{"compound": "third transition state in the aqueous cleavage of the Ge-Ge bond of GeH2(GeH3)-GeH3 (a cluster model of germanium) by F⁻", "system": "4 further explicit waters, etchant at 1 mol/L, direct path with no adduct; at this point: H transfer", "method": "ωB97M-V/SMD//B3LYP-D4", "intrinsic atomic orbital partial charge on the central germanium atom [e]": 0.69, "net atomic charge of the leaving Ge from IAO population analysis [e]": -0.10}
{"compound": "the fifth transition state in the aqueous oxidation of the Ge-Si bond of Ge(OH)3-SiH3 (a cluster model of SiGe) by H2O2 with F⁻", "system": "3 further explicit waters, etchant at 1 mol/L, its parts already together, multistep oxidation; at this point: Ge-O forms, O-O breaks and H transfer", "method": "ωB97M-V/SMD//B3LYP-D4", "intrinsic atomic orbital partial charge on the central germanium atom [e]": 0.93, "net atomic charge of the leaving Si from IAO population analysis [e]": 1.02, "Ge-O WBO (bond being formed)": 0.32}
{"compound": "third transition state in the aqueous oxidation of the Ge-Ge bond of Ge(OH)F2-GeH3 (a cluster model of germanium) by H2O2", "system": "3 further explicit waters, etchant at 1 mol/L, multistep oxidation; at this point: Ge-O forms, O-O breaks and 3 H transfers", "method": "ωB97M-V/SMD//B3LYP-D4", "intrinsic atomic orbital partial charge on the central germanium atom [e]": 0.99, "net atomic charge of the leaving Ge from IAO population analysis [e]": 0.84, "Ge-O WBO (bond being formed)": 0.27}
{"compound": "second transition state in the aqueous cleavage of the Ge-Si bond of GeH2-Si on an edge of a ten-atom cage cut from silicon and capped with H, as on a (100) face, with Si elsewhere (a cluster model of SiGe) by OH⁻", "system": "3 further explicit waters, etchant at 1 mol/L, direct path with no adduct; at this point: H transfer", "method": "ωB97M-V/SMD//B3LYP-D4", "intrinsic atomic orbital partial charge on the central germanium atom [e]": 0.66, "net atomic charge of the leaving Si from IAO population analysis [e]": -0.14}
{"compound": "third transition state in the aqueous cleavage of the Ge-Si bond of Ge(OH)2-Si on an edge of a ten-atom cage cut from silicon and capped with H, as on a (100) face, with Si elsewhere (a cluster model of SiGe) by OH⁻", "system": "3 further explicit waters, etchant at 1 mol/L, associative path; at this point: H transfer", "method": "ωB97M-V/SMD//B3LYP-D4", "intrinsic atomic orbital partial charge on the central germanium atom [e]": 1.32, "net atomic charge of the leaving Si from IAO population analysis [e]": -0.15}
{"compound": "third transition state in the aqueous cleavage of the Ge-Ge bond of GeH(OH)2-GeH3 (a cluster model of germanium) by HF with H3O⁺", "system": "3 further explicit waters, etchant at 1 mol/L, its parts already together, associative path; at this point: 2 H transfers", "method": "ωB97M-V/SMD//B3LYP-D4", "intrinsic atomic orbital partial charge on the central germanium atom [e]": 1.60, "net atomic charge of the leaving Ge from IAO population analysis [e]": -0.29}
{"compound": "second intermediate in the cleavage of the Ge–Si bond of the SiGe cluster model GeH₂(OH)-SiH₃ by NH₂O⁻ in aqueous solution", "system": "3 further explicit waters, etchant at 1 mol/L, associative path; at this point: with the bond broken and a new group on the center", "method": "ωB97M-V/SMD//B3LYP-D4", "intrinsic atomic orbital partial charge on the central germanium atom [e]": 1.17, "net atomic charge of the leaving Si from IAO population analysis [e]": -0.28}
{"compound": "third transition state in the aqueous cleavage of the Ge-Ge bond of Ge(OH)2-Ge on an edge of a ten-atom cage cut from germanium and capped with H, as on a (100) face (a cluster model of germanium) by F⁻", "system": "3 further explicit waters, etchant at 1 mol/L, associative path; at this point: H transfer", "method": "ωB97M-V/SMD//B3LYP-D4", "intrinsic atomic orbital partial charge on the central germanium atom [e]": 1.39, "net atomic charge of the leaving Ge from IAO population analysis [e]": -0.17}